Computed values

r2SCAN molecular dynamics gives one impact of a neutral 25 eV Ar atom on uncovered (-111) face of HfO2 in the monoclinic phase (impact at θi = 30°, aimed 1.97 Å off O lying 1.0 Å below the top and 0.48 Å off Hf lying 1.5 Å below the top, slab held at 0 K, depths counted downward from the highest host atom, negative above it) (remark: one trajectory, not a mean) an instantaneous slab kinetic energy (t = 1.2 fs) of 0.00 eV, an instantaneous slab kinetic energy (t = 7.1 fs) of 0.00 eV, an instantaneous slab kinetic energy (t = 13 fs) of 0.00 eV, an instantaneous slab kinetic energy (t = 18.9 fs) of 0.00 eV, an instantaneous slab kinetic energy (t = 24.9 fs) of 0.05 eV and an instantaneous slab kinetic energy (t = 30.9 fs) of 0.34 eV.
r2SCAN molecular dynamics gives one impact of a neutral 25 eV F atom on Si(100)-(2×1), with one Br on each dimer atom (incident along the normal, on a line that passes 0.93 Å from Br 2.1 Å above the top and 0.70 Å from Si at the top, slab at 0 K, depths below the host's highest atom, negative above it) (remark: one trajectory, not a mean) an instantaneous slab kinetic energy (t = 561.2 fs) of 6.30 eV.